Calculated properties

- monoclinic ordered Ga0.6Al0.4P0.4Sb0.6 in Cm, neutral antisite P on the Sb sublattice (site 1 of 3), supercell of 30 atoms: B1WC calculated largest gap near EF 1.384 eV, calculated energy gap between occupied and unoccupied states 1.384 eV
- orthorhombic In6P5As in Pmm2: hybrid DFT (HSE06) calculated largest gap near EF 1.185 eV, calculated energy gap between occupied and unoccupied states 1.185 eV
- triclinic Zr2Sn3S3Se7 in P1, neutral Sn monovacancy (site 1 of 3), supercell of 30 atoms: HSE06+D3(BJ) calculated largest gap near EF 0.748 eV, calculated energy gap between occupied and unoccupied states 0.000 eV
- In2Sb4Se4Te5, Ti at the Sb position (site 2 of 4) in a sheet, site fraction 1/8: BEEF-vdW calculated largest gap near EF 0.504 eV, calculated energy gap between occupied and unoccupied states 0.000 eV
- BiSb5Se2Te7 in P3m1, S substituting for Se (3-fold site), 1 in 6: r2SCAN+D3(BJ) calculated largest gap near EF 0.363 eV, calculated energy gap between occupied and unoccupied states 0.363 eV
- InNbO4 in P2/c, Pb substituting for Nb, 1 in 4: hybrid DFT (HSE06) calculated largest gap near EF 3.498 eV, calculated energy gap between occupied and unoccupied states 0.000 eV, total spin moment ms of the cell 1 Bohr magnetons, largest atomic spin magnetic moment 0.240 Bohr magnetons
- trigonal ordered W0.5Mo0.5SeTe in P-3m1, Nb at the W position, site fraction 1/6: r2SCAN+rVV10 calculated largest gap near EF 0.259 eV, calculated energy gap between occupied and unoccupied states 0.000 eV
- monoclinic tungsten trioxide in P2_1/c, Ir at the W position (site 2 of 2), site fraction 1/8: hybrid DFT (HSE06) (remark: doubtful) calculated largest gap near EF 0.673 eV, total spin moment ms of the cell 2.999 Bohr magnetons, largest atomic spin magnetic moment 1.413 Bohr magnetons [expt.: undoped WO3 (P21/c): band gap 2.7 eV (indirect)]
- HfSnO4 in Cmmm, Bi substituting for Sn, 1 in 8: DFT (PBEsol) calculated largest gap near EF 1.163 eV, calculated energy gap between occupied and unoccupied states 0.000 eV
- CsCdCl2Br in P4/mmm, neutral Cl vacancy, 40-atom cell: HLE17 calculated largest gap near EF 2.412 eV, calculated energy gap between occupied and unoccupied states 0.000 eV
- rhombohedral In2Ga4AlAs7 (indium gallium aluminum arsenide) in R3m, neutral antisite In on the Al sublattice, supercell of 56 atoms: GW (G0W0 from r2SCAN) calculated largest gap near EF 0.909 eV, calculated energy gap between occupied and unoccupied states 0.909 eV
- 21R-silicon carbide: r2SCAN+rVV10 calculated largest gap near EF 2.190 eV, calculated energy gap between occupied and unoccupied states 2.190 eV [expt.: band gap 2.86 eV (21R, exciton energy gap, at 4.2 or 6 K)]
- NaAlPb2O6 in R3, Li substituting for Na, 1 in 4: DD-PBE0 calculated largest gap near EF 1.829 eV, calculated energy gap between occupied and unoccupied states 1.829 eV
- tetragonal GaPSe4 in P-42c: DD-RSH-CAM calculated largest gap near EF 2.746 eV, calculated energy gap between occupied and unoccupied states 2.746 eV
- trigonal Cd5HgS2Se4 in P3: hybrid DFT (HSE06) calculated largest gap near EF 1.356 eV, calculated energy gap between occupied and unoccupied states 1.356 eV
- trigonal Rb2LiTiCl6 (rubidium lithium titanium chloride) in P-3m1, neutral interstitial Rb, supercell of 30 atoms: DFT (r2SCAN) calculated largest gap near EF 2.573 eV, calculated energy gap between occupied and unoccupied states 0.000 eV